According to ωB97M-V/SMD//B3LYP-D4 with 12 explicit outer waters, the aqueous equilibrium [Ce(H2O)8]³⁺ + C2H4O7P2⁴⁻ ⇌ [Ce(C2H4O7P2)(H2O)4]⁻ + 4 H2O (ligand, in any protonation state: 1-hydroxyethane-1,1-diphosphonate) (remark: this method missed its lab check; the method's mean absolute error on like measurements is 2.5 log units) has a log₁₀ K$_{bind}$ (25 °C) of 16.6 and a standard Gibbs free energy of reaction at 25 °C of -94.6 kJ mol⁻¹.
According to ωB97M-V/C-PCM//B3LYP-D4 with no outer waters, the binding of C$_{2}$H$_{6}$O$_{2}$ to [Ce(H$_{2}$O)$_{8}$]³⁺ in water to give [Ce(C$_{2}$H$_{6}$O$_{2}$)(H$_{2}$O)$_{6}$]³⁺ and 2 H$_{2}$O (ligand, in any protonation state: ethylene glycol) (remark: the same calculation in ωB97M-V/SMD missed its lab check) has a log₁₀ K$_{bind}$ (25 °C) of -1.1.
At the ωB97M-V/SMD//B3LYP-D4 with no outer waters level, the aqueous equilibrium [Ir(H2O)6]³⁺ + C3H4N2 ⇌ [Ir(C3H4N2)(H2O)5]³⁺ + H2O (ligand, in any protonation state: pyrazole) (remark: this method missed its lab check; the method's mean absolute error on like measurements is 9.3 log units) shows a log₁₀ K$_{bind}$ (25 °C) of 11.7 and a standard Gibbs free energy of reaction at 25 °C of -66.6 kJ mol⁻¹.
At the ωB97M-V/SMD//B3LYP-D4 with 12 explicit outer waters level, the displacement of 3 H$_{2}$O from aqueous [VO(H$_{2}$O)$_{5}$]²⁺ by C$_{6}$H$_{5}$O$_{7}$³⁻ to form [VO(C$_{6}$H$_{5}$O$_{7}$)(H$_{2}$O)$_{2}$]⁻ (ligand, in any protonation state: citrate) (remark: this method missed its lab check; the method's mean absolute error on like measurements is 2.5 log units; a structure keeps a stray imaginary mode) shows a log₁₀ K$_{bind}$ (25 °C) of 12.4 and a standard Gibbs free energy of reaction at 25 °C of -70.9 kJ mol⁻¹.
According to PBE0-D3(BJ)/SMD//B3LYP-D4 with no outer waters, the aqueous equilibrium [Pd(SO4)(H2O)3] + SO4²⁻ ⇌ [Pd(SO4)2(H2O)2]²⁻ + H2O (ligand, in any protonation state: sulfate) (remark: the same calculation in ωB97M-V/SMD missed its lab check; the method's mean absolute error on like measurements is 10.0 log units) has a log₁₀ K$_{bind}$ (25 °C) of 10.4.
At the ωB97M-V/SMD//B3LYP-D4 with 12 explicit outer waters level, the aqueous-phase ligand substitution [Zn(H$_{2}$O)$_{6}$]²⁺ + C$_{6}$H$_{12}$NO$_{4}$⁻ → [Zn(C$_{6}$H$_{12}$NO$_{4}$)(H$_{2}$O)$_{2}$]⁺ + 4 H$_{2}$O (ligand, in any protonation state: bicinate) (remark: this method missed its lab check; the method's mean absolute error on like measurements is 2.5 log units) shows a log₁₀ K$_{bind}$ (25 °C) of 10.0 and a standard Gibbs free energy of reaction at 25 °C of -57.2 kJ mol⁻¹.
At the PBE0-D3(BJ)/SMD//B3LYP-D4 with no outer waters level, the aqueous equilibrium [Fe(H2O)6]³⁺ + C6H8N3O2⁻ ⇌ [Fe(C6H9N3O2)(OH)(H2O)3]²⁺ + 2 H2O (ligand, in any protonation state: L-histidinate) (remark: the same calculation in ωB97M-V/SMD missed its lab check; the method's mean absolute error on like measurements is 10.0 log units) shows a log₁₀ K$_{bind}$ (25 °C) of 31.9.
According to ωB97M-V/SMD//B3LYP-D4 with no outer waters, the complexation reaction [Mo(H$_{2}$O)$_{6}$]³⁺ + C$_{2}$O$_{4}$²⁻ = [Mo(C$_{2}$O$_{4}$)(H$_{2}$O)$_{4}$]⁺ + 2 H$_{2}$O in water (ligand, in any protonation state: oxalate) (remark: this method missed its lab check; the method's mean absolute error on like measurements is 9.3 log units) has a log₁₀ K$_{bind}$ (25 °C) of 24.0 and a standard Gibbs free energy of reaction at 25 °C of -137.0 kJ mol⁻¹.